First-principles data

According to r2SCAN+rVV10, Au3RhSb2 (P2/m, no. 10) has a heat of formation of -0.20 eV per atom.

At the r2SCAN+rVV10 level, Bi2O5S (I41/a, no. 88) shows a heat of formation of -1.15 eV per atom.

According to DFT (r2SCAN), LaV2Cu2 (P-3m1) has a heat of formation of -0.10 eV per atom.

At the DFT (r2SCAN) level, N5Ti4Y (P3, no. 143) shows a heat of formation of -1.85 eV per atom.

At the DFT (r2SCAN) level, Cl6Mn3S3Y2 (R-3c, no. 167) shows a heat of formation of -1.84 eV per atom.

At the DFT (r2SCAN) level, Mo2N4Zr (Pmmn, no. 59) shows a heat of formation of -1.14 eV per atom.

At the DFT (r2SCAN) level, Ba5NiO2 (I4/mmm) shows a heat of formation of -1.27 eV per atom.

According to r2SCAN+rVV10, ZrSnW2N6 (P21/c) has a heat of formation of -0.70 eV per atom.

At the r2SCAN+rVV10 level, CuSb (P4/nmm, no. 129) (without spin polarization) shows a heat of formation of 0.16 eV per atom.

According to r2SCAN+rVV10, S4Sc2Zr (Cmmm, no. 65) has a heat of formation of -2.10 eV per atom.

At the r2SCAN+rVV10 level, BiO5Sc2 (P1, no. 1) shows a heat of formation of -2.81 eV per atom.

According to DFT (r2SCAN), Mg5Si (Cmcm) has a heat of formation of -0.07 eV per atom.

At the DFT (r2SCAN) level, YRuVO6 (P2/c) shows a heat of formation of -2.52 eV per atom.

According to DFT (r2SCAN), Pd6B (C2/m) (no spin) has a heat of formation of -0.20 eV per atom.

According to DFT (r2SCAN), IrLaO5Y (P21, no. 4) has a heat of formation of -2.67 eV per atom.

At the r2SCAN+U+rVV10 level, BiCrGeO5 (Pbam, no. 55) shows a heat of formation of -1.94 eV per atom.

According to DFT (PBEsol), P3N5 (P21/c) has a heat of formation of -0.38 eV per atom. In the lab, P3N5 (phase not stated) shows a formation enthalpy of -298 kJ/mol, or -0.386 eV/atom.

According to DFT (r2SCAN), BaO2Pd (R-3, no. 148) has a heat of formation of -1.69 eV per atom.

According to DFT (r2SCAN), InN3W (I-42d, no. 122) has a heat of formation of -0.12 eV per atom.

At the DFT (r2SCAN) level, Li3NbO3 (Pnma, no. 62) shows a heat of formation of -2.25 eV per atom.

According to DFT (r2SCAN), Cu3Au-type MnNi3 has a heat of formation of -0.20 eV per atom.

At the DFT (r2SCAN) level, RbBe(BF4)F2 (Pm) shows a heat of formation of -3.23 eV per atom.

According to r2SCAN+rVV10, PSe2 (P21, no. 4) has a heat of formation of -0.03 eV per atom.

At the r2SCAN+rVV10 level, SnMo2O5 (P-1) shows a heat of formation of -1.89 eV per atom.